DFT results

LAK on r²SCAN geometries run on amorphous In-Ga oxide (In:Ga = 1:2), Ga atom (neighbours O at 1.87, 1.94, 1.99, 2.02 and 2.07 Å; nearest metal Ga at 2.86 Å; 1.95 Å from the defect) at an O vacancy with one H 2.5 Å away (charge 0; as H on metal; the missing O was bonded to 1 In and 3 Ga; the metals nearest to the vacant site are Ga at 1.8 Å, Ga at 2.0 Å, Ga at 2.3 Å, In at 2.6 Å and Ga at 3.2 Å) (remark: not checked against measurements; a learned potential made the glass; the isotropic part lacks core polarization; this form is never the stable one in HSE06) finished: A_iso(⁶⁹Ga) = 190 MHz, smallest-magnitude principal value of the ⁶⁹Ga hyperfine tensor = 174 MHz, intermediate-magnitude principal value of the ⁶⁹Ga hyperfine tensor = 175 MHz, largest-magnitude principal component of the gallium-69 hyperfine interaction = 221 MHz
LAK on r²SCAN geometries run on amorphous 1:3:2 indium-gallium-zinc oxide, Ga atom (neighbours O at 1.82, 1.85, 1.85 and 1.92 Å; nearest metal In at 3.01 Å; 4.56 Å from the defect) at an O vacancy with one H 2.4 Å away (charge 0; as H on metal; the missing O was bonded to 2 In, 1 Ga and 1 Zn; the metals nearest to the vacant site are In at 2.0 Å, In at 2.1 Å, Ga at 2.2 Å, Zn at 2.5 Å and Zn at 3.6 Å) (remark: not checked against measurements; a learned potential made the glass; the isotropic part lacks core polarization; this form is never the stable one in HSE06) finished: A_iso(⁶⁹Ga) = 126 MHz, smallest-magnitude principal value of the ⁶⁹Ga hyperfine tensor = 119 MHz, intermediate-magnitude principal value of the ⁶⁹Ga hyperfine tensor = 120 MHz, largest-magnitude principal component of the gallium-69 hyperfine interaction = 138 MHz
HSE06 on r²SCAN geometries run on amorphous 3:2:1 indium-gallium-zinc oxide, Ga atom (neighbours O at 1.84, 1.85 and 1.87 Å; nearest metal In at 2.89 Å; 1.88 Å from the defect) with the most spin in its sphere at an O vacancy with one H 3.4 Å away (charge 0; as H on metal; the missing O was bonded to 2 In and 2 Ga; the metals nearest to the vacant site are Ga at 1.9 Å, In at 2.0 Å, Zn at 2.2 Å, Ga at 2.9 Å and Zn at 3.7 Å) (remark: not checked against measurements; a learned potential made the glass; this method's Ga and In couplings were 30 to 70% too small in two measured radicals; the isotropic part lacks core polarization; this form is never the stable one in HSE06) finished: A_iso(⁶⁹Ga) = 1390 MHz, smallest-magnitude principal value of the ⁶⁹Ga hyperfine tensor = 1333 MHz, intermediate-magnitude principal value of the ⁶⁹Ga hyperfine tensor = 1336 MHz, largest-magnitude principal component of the gallium-69 hyperfine interaction = 1502 MHz
HSE06 on r²SCAN geometries run on Ga2O3 (amorphous), Ga atom (neighbours O at 1.82, 1.85, 1.88 and 1.88 Å; nearest metal Ga at 2.90 Å; 3.18 Å from the defect) at an O vacancy with one H 2.5 Å away (charge 0; as H on metal; the missing O was bonded to 3 Ga; the metals nearest to the vacant site are Ga at 1.8 Å, Ga at 1.8 Å, Ga at 2.5 Å, Ga at 3.1 Å and Ga at 3.4 Å) (remark: not checked against measurements; a learned potential made the glass; this method's Ga and In couplings were 30 to 70% too small in two measured radicals; the isotropic part lacks core polarization; this form is never the stable one in HSE06) finished: A_iso(⁶⁹Ga) = 84.0 MHz, smallest-magnitude principal value of the ⁶⁹Ga hyperfine tensor = 80.0 MHz, intermediate-magnitude principal value of the ⁶⁹Ga hyperfine tensor = 81.0 MHz, largest-magnitude principal component of the gallium-69 hyperfine interaction = 92.0 MHz
r2SCAN run on amorphous Ga-Zn oxide (Ga:Zn = 5:1), Ga atom (neighbours O at 1.82, 1.84 and 1.90 Å; H at 1.80 Å; nearest metal Ga at 2.70 Å; 1.58 Å from the defect) at an O vacancy holding one H (charge 0; as H on metal; the missing O was bonded to 3 Ga and 1 Zn; nearest metals Ga at 1.6 Å, Ga at 1.9 Å, Ga at 2.0 Å, Zn at 2.6 Å and Ga at 3.5 Å) (remark: not checked against measurements; a learned potential made the glass; this method's Ga and In couplings were 30 to 70% too small in two measured radicals; the isotropic part lacks core polarization; this form is never the stable one in HSE06) finished: A_iso(⁶⁹Ga) = 430 MHz, smallest-magnitude principal value of the ⁶⁹Ga hyperfine tensor = 395 MHz, intermediate-magnitude principal value of the ⁶⁹Ga hyperfine tensor = 397 MHz, largest-magnitude principal component of the gallium-69 hyperfine interaction = 499 MHz
HSE06 on r²SCAN geometries run on a-InGaO (In:Ga = 3:1), Ga atom (neighbours O at 1.85, 1.85 and 1.91 Å; nearest metal In at 3.16 Å; 1.86 Å from the defect) with the most spin in its sphere at an O vacancy with one H 2.6 Å away (charge 0; as H on metal; the missing O was bonded to 2 In and 1 Ga; the metals nearest to the vacant site are Ga at 1.9 Å, In at 2.3 Å, In at 2.3 Å, Ga at 3.0 Å and In at 3.4 Å) (remark: not checked against measurements; a learned potential made the glass; this method's Ga and In couplings were 30 to 70% too small in two measured radicals; the isotropic part lacks core polarization; this form is never the stable one in HSE06) finished: A_iso(⁶⁹Ga) = 2197 MHz, smallest-magnitude principal value of the ⁶⁹Ga hyperfine tensor = 2123 MHz, intermediate-magnitude principal value of the ⁶⁹Ga hyperfine tensor = 2125 MHz, largest-magnitude principal component of the gallium-69 hyperfine interaction = 2343 MHz
LAK on r²SCAN geometries run on InGaZnO4 in a low-density amorphous state at 5.24 g/cm³, Ga atom (neighbours O at 1.83, 1.83 and 1.84 Å; nearest metal Zn at 2.89 Å; 1.68 Å from the defect) with the most spin in its sphere at an O vacancy with one H 2.5 Å away (charge 0; as H on metal; the missing O was bonded to 1 Ga and 2 Zn; the metals nearest to the vacant site are Ga at 1.7 Å, Zn at 1.8 Å, Zn at 2.2 Å, Ga at 3.5 Å and Zn at 3.6 Å) (remark: not checked against measurements; a learned potential made the glass; the isotropic part lacks core polarization; this form is never the stable one in HSE06) finished: A_iso(⁶⁹Ga) = 1019 MHz, smallest-magnitude principal value of the ⁶⁹Ga hyperfine tensor = 958 MHz, intermediate-magnitude principal value of the ⁶⁹Ga hyperfine tensor = 959 MHz, largest-magnitude principal component of the gallium-69 hyperfine interaction = 1141 MHz
LAK on r²SCAN geometries run on amorphous In-Ga oxide (In:Ga = 1:1), Ga atom (neighbours O at 1.85, 1.86 and 1.86 Å; nearest metal Ga at 3.05 Å; 1.95 Å from the defect) with the most spin in its sphere at an O vacancy holding one H (charge 0; as H on metal; the missing O was bonded to 2 In and 1 Ga; nearest metals Ga at 2.0 Å, In at 2.0 Å, In at 2.1 Å, In at 3.7 Å and Ga at 3.7 Å) (remark: not checked against measurements; a learned potential made the glass; it may ionize in a larger cell; the isotropic part lacks core polarization; this form is never the stable one in HSE06) finished: A_iso(⁶⁹Ga) = 3017 MHz, smallest-magnitude principal value of the ⁶⁹Ga hyperfine tensor = 2945 MHz, intermediate-magnitude principal value of the ⁶⁹Ga hyperfine tensor = 2945 MHz, largest-magnitude principal component of the gallium-69 hyperfine interaction = 3159 MHz